Calculated properties

| compound | symmetry | theory | calculated E$_{g}$ (freestanding monolayer) [eV] |
|---|---|---|---|
| monoclinic TiAs$_{2}$Se$_{2}$S$_{3}$ | C2, #5 | vdW-DF-cx | 0.57 |
| rhombohedral AlAsO$_{3}$ | R$\bar{3}$, #148 | r2SCAN+rVV10 | 5.22 |
| hexagonal LaHBr$_{2}$ | P6$_{3}$/mmc, #194 | r2SCAN+rVV10 | 4.36 |
| tetragonal YOCl | I4/mmm, #139 | optB86b-vdW | 4.93 |